Computed values

Si monovacancy near the interface between SiO2 and Si(111), 0.7 Å into the Si from interface 2, at a site bonded to 1 O + 3 Si by HSE06 (remark: one site in one model; one charge is only metastable; this method missed its lab check) -> -1/-2 CTL with respect to the VBM of Si 1.35 eV, CTL (-1/-2) depth below the Si CBM -0.22 eV, E(-1/-2) − EV, with EV of amorphous SiO2 4.99 eV, CTL (-1/-2) depth below the a-SiO2 CBM 2.48 eV